polar orthorhombic (Pca21) HfO2 with Ti on 6.25% of the cation sites ((111) film at -1% biaxial strain, one quasi-random Hf30Ti2O64 cell, uniform polarization reversal with the polar and spacer layers swapping roles) was studied in r2SCAN+rVV10, where its average displacement of the anions with respect to the cations equals 0.587 Å and its effective charge of an anion over its travel equals -1.96 e.
Within r2SCAN+rVV10, polar orthorhombic (Pca21) HfO2 with uncompensated vacancies on 4.69% of the O sites (stress-free, Hf32O61 cell, uniform polarization reversal through the tetragonal structure) is found to have an average displacement of the anions with respect to the cations of 0.621 Å and an effective charge of an anion over its travel of -1.94 e.
the polar o-phase of HfO₂ (Pca2_1) with Sn substituting 3.12% of the cations and 1.56% of the O sites left vacant without charge compensation (σ = 0, one Hf₃₁SnO₆₃ SQS supercell, coherent polarization reversal with polar/spacer layer exchange) was studied in r2SCAN+rVV10, where its average displacement of the anions with respect to the cations equals 0.555 Å and its effective charge of an anion over its travel equals -1.95 e.
Within r2SCAN+rVV10, w-AlN:Lu with Lu at 33.3% of cation sites ((0001) thin film, in-plane biaxial strain -3%, one Al₃₂Lu₁₆N₄₈ quasirandom supercell, homogeneous ferroelectric switching along the path through the planar h-BN-like configuration) is found to have an average displacement of the anions with respect to the cations of 1.278 Å and an effective charge of an anion over its travel of -2.90 e.
polar orthorhombic (Pca21) ZrO2 with La on 6.25% of the cation sites, Si on 3.12% of the cation sites and compensating vacancies on 1.56% of the O sites (stress-free, one quasi-random Zr29La2SiO63 cell, uniform polarization reversal through the tetragonal structure) was studied in r2SCAN+rVV10, where its average displacement of the anions with respect to the cations equals 0.440 Å and its effective charge of an anion over its travel equals -1.99 e.
the polar Pca2₁ phase of ZrO₂ with 3.12 cat.% Ga and 3.12 cat.% Nb (σ = 0, Zr₃₀GaNbO₆₄ SQS (one configuration), homogeneous P reversal through P4_2/nmc) was studied in r2SCAN+rVV10, where its average displacement of the anions with respect to the cations equals 0.548 Å and its effective charge of an anion over its travel equals -1.97 e.
Within r2SCAN+rVV10, w-GaN:In with In at 33.3% of cation sites ((0001) thin film, in-plane biaxial strain +1%, one Ga₃₂In₁₆N₄₈ quasirandom supercell, homogeneous ferroelectric switching along the path through the planar h-BN-like configuration) is found to have an average displacement of the anions with respect to the cations of 1.270 Å and an effective charge of an anion over its travel of -3.01 e.
ZrO₂:Sc (Pca2₁, 18.8% cation-site substitution, 4.69% of O sites vacant for charge balance) (0 GPa, one Zr₂₆Sc₆O₆₁ quasirandom supercell, spatially uniform +P to −P switching, cross-plane oxygen motion through Pbcm) was studied in r2SCAN+rVV10 (remark: a more distorted form of the stress-free polar phase is lower), where its average displacement of the anions with respect to the cations equals 0.758 Å and its effective charge of an anion over its travel equals -1.99 e.
HfO₂:Nd (Pca2₁, 6.25% cation-site substitution, 1.56% of O sites vacant for charge balance) (σ = 0, Hf₃₀Nd₂O₆₃ SQS (one configuration), homogeneous P reversal through P4_2/nmc) was studied in r2SCAN+rVV10 (remark: the tetragonal structure is distorted), where its average displacement of the anions with respect to the cations equals 0.533 Å and its effective charge of an anion over its travel equals -1.94 e.
polar orthorhombic (Pca21) Hf0.5Zr0.5O2 with Ca on 3.12% of the cation sites and compensating vacancies on 1.56% of the O sites ((111) film at +1% biaxial strain, one quasi-random Zr16Hf15CaO63 cell, uniform polarization reversal with the polar and spacer layers swapping roles) was studied in r2SCAN+rVV10, where its average displacement of the anions with respect to the cations equals 0.525 Å and its effective charge of an anion over its travel equals -1.96 e.
Within r2SCAN+rVV10, HfO₂:Ca (Pca2₁, 3.12% cation-site substitution, 1.56% of O sites vacant for charge balance) (ε = +3% (biaxial), (001) film, Hf₃₁CaO₆₃ SQS supercell, uniform P reversal, spacer and polar layers trading places) is found to have an average displacement of the anions with respect to the cations of 0.458 Å and an effective charge of an anion over its travel of -1.82 e.
the polar Pca2₁ phase of ZrO₂ with 6.25 cat.% Y and 6.25 cat.% Nb (ε = 0% (biaxial), (001) film, Zr₂₈Y₂Nb₂O₆₄ SQS supercell, uniform P reversal, spacer and polar layers trading places) was studied in r2SCAN+rVV10, where its average displacement of the anions with respect to the cations equals 0.570 Å and its effective charge of an anion over its travel equals -1.98 e.
Within r2SCAN+rVV10, wurtzite AlN with Mg on 25% of the cation sites and Ta on 12.5% of the cation sites (stress-free, one quasi-random Al30Mg12Ta6N48 cell, uniform polarization reversal through the layered hexagonal structure) is found to have an average displacement of the anions with respect to the cations of 1.147 Å and an effective charge of an anion over its travel of -3.01 e.
Within r2SCAN+rVV10, Hf₀.₅Zr₀.₅O₂:Gd (Pca2₁, 6.25% cation-site substitution, 1.56% of O sites vacant for charge balance) (biaxially strained (+2%) (111) film, single Hf₁₅Zr₁₅Gd₂O₆₃ SQS, coherent polarization reversal through the tetragonal structure) (remark: the tetragonal structure is distorted) is found to have an average displacement of the anions with respect to the cations of 0.488 Å and an effective charge of an anion over its travel of -1.95 e.
w-Al₀.₆₇Sc₀.₃₃N:La with La at 4.17% of cation sites (fully relaxed, one Al₃₀Sc₁₆La₂N₄₈ SQS, uniform switching through the layered hexagonal (P6_3/mmc) structure) was studied in r2SCAN+rVV10, where its average displacement of the anions with respect to the cations equals 1.059 Å and its effective charge of an anion over its travel equals -3.01 e.
Gd–Sc co-doped polar o-phase ZrO₂ (Pca2_1) with Gd on 6.25% and Sc on 6.25% of cation sites, compensated by vacancies on 3.12% of O sites (σ = 0, one Zr₂₈Gd₂Sc₂O₆₂ SQS supercell, coherent polarization reversal with polar/spacer layer exchange) was studied in r2SCAN+rVV10 (remark: a more distorted form of the stress-free polar phase is lower), where its average displacement of the anions with respect to the cations equals 0.459 Å and its effective charge of an anion over its travel equals -1.99 e.